Compound, Case, Method, Remark, Result
baddeleyite-type TiO2 with 2 Hf for Ti in 8 formula units, "one quasirandom arrangement, vanishing stress tensor, sp. gr. P1", r2SCAN+rVV10, not checked against measurements; the baddeleyite-type cell's phonons weren't tested, mean bond length of Ti 2.002 Å; effective coordination number of Ti 6.4; mean bond length of Hf 2.092 Å; effective coordination number of Hf 6.8
B1 magnesium oxide, "substitutional P impurity at the Mg site, q = +1, defect density 1×10²⁰ cm⁻³, without phonon-carrier scattering", HSE06 (partly with r2SCAN force constants) + T-matrix and Boltzmann transport, the same calculation in r2SCAN missed its lab check on dopants that give free carriers, mean phonon-defect scattering rate from the mass change alone (2 THz) 0.0072 ns⁻¹; mean phonon-defect scattering rate from the mass change alone (3 THz) 0.041 ns⁻¹; mean phonon-defect scattering rate from the mass change alone (4 THz) 0.16 ns⁻¹; mean phonon-defect scattering rate from the mass change alone (6 THz) 1.5 ns⁻¹; mean phonon-defect scattering rate from the mass change alone (8 THz) 15 ns⁻¹; mean phonon-defect scattering rate from the mass change alone (12 THz) 5.0 ns⁻¹
CO on the Si-terminated (111) surface of NiSi₂, -, r2SCAN+rVV10//rev-vdW-DF2, the same calculation in rev-vdW-DF2 missed its lab check, "adsorption energy (negative if bound) -0.31 eV; formation energy (against CH4(g), H2O(g) and H2(g)) 2.76 eV"
additional H atom in a-Ti₃₅Al₁₅N₅₀, "averaged over structural models, ZPE neglected", r2SCAN, not checked against measurements; a learned potential made the glass, "solution energy at the most stable site (per atom, from H2 gas) -0.68 eV"